Simulation summary

We ran WC on Al$_{3}$Ga$_{3}$As$_{2}$P$_{4}$ (space group Cm, #8) and found that its directionally averaged hole effective mass (harmonic mean) is 0.218 mₑ and its mixing enthalpy with respect to Cm AlGaAs$_{2}$ and Cm AlGaP$_{2}$ is 1.018 meV/atom.
When the (11-20) surface of ZrSiC2 (space group P63mc) (8.2 Å film) is calculated with HSE06@PBE, the EA is 2.36 eV.